| Crystal | Space group | Functional | Remark | Configurational energy relative to the ordered C2/m structure containing 42% unlike pairs [meV/atom] |
|---|---|---|---|---|
| ordered Sc₀.₇₅In₀.₂₅N | #65 | PW91 | doubtful: it includes the strain energy of another functional's geometry | 3.663 |